fluorinated ZnO(10-10) surface of wurtzite, 11.9 F per nm², surface O atom (bonded to Mo of the adsorbate; 1.0 Å above the adsorbate-free surface's top heavy atom) beside reacted MoF6 (split into F5MoO (with O from the slab, on Zn) and F (on Zn)), at a coverage of 0.75/nm² by r2SCAN+rVV10 (remark: the surface is metastable, as it has a lower form; other products may be lower) => bond length O-Mo (to the adsorbate) 1.66 Å